Calculated properties

r²SCAN predicts that rock-salt NbC [Fm-3m] has an energy of formation of -0.64 eV per atom. In the lab, it shows a formation enthalpy of -140.4 kJ/mol (298 K).

r²SCAN predicts that Mg<sub>8</sub>Hg<sub>4</sub>Ti<sub>8</sub>O<sub>11</sub> [P-3m1, no. 164] has an energy of formation of -2.08 eV per atom.

r²SCAN predicts that Pt3Cd [Pm-3m] has a bulk modulus of 211 GPa.

r²SCAN predicts that Ba4HfN4 [P-1] has a density of 6.46 g/cm³, an energy above competing phases of 17 meV/atom and a cohesive energy of 4.78 eV/atom.

r2SCAN0 predicts that MgHfNb6O11 [P21/m] has a density of 6.41 g/cm³ and an energy above competing phases of 94 meV/atom.

r²SCAN predicts that TiTaS [P4/nmm] has a bulk modulus of 65 GPa.

r²SCAN predicts that the Ga<sub>3</sub>RhO<sub>6</sub>(100) surface [C2/m, no. 12] (on: cation) has an adsorption energy of H2O on a metal or metalloid ion of -1.21 eV, an adsorption energy of NH3 on a metal or metalloid ion of -1.80 eV and an adsorption energy of H2O on a metal or metalloid ion less that of NH3 of 0.59 eV.

r²SCAN gives the Mn<sub>2</sub>Pd<sub>5</sub>Pb(001) surface [C2/m, no. 12] (remark: on (001), with the saddle 0.01 eV below the gas) a barrier to splitting gaseous H2S in r2SCAN of 0.00 eV.

r²SCAN predicts that Ta<sub>4</sub>Rh<sub>9</sub>Pt<sub>7</sub> [Pmm2, no. 25] has a volume of 14.8 Å³ per atom.

the study of a defect (r2SCAN+rVV10, against HSE06's band edges) predicts that interstitial hydrogen (H<sub>i</sub>) in PtGeSe [Pca2<sub>1</sub>, no. 29] has a defect's formation energy in mid-gap, under the growth that favours it of 1.51 eV.

r²SCAN predicts that Ca3IrN [Pnma] has a net moment of 0.00 μB per atom.

HISS gives NaLiCdGeO<sub>4</sub> [Pc, no. 7] a calculated band gap by HISS of 4.89 eV and a calculated excess of the least direct gap over the band gap by HISS of 0.13 eV.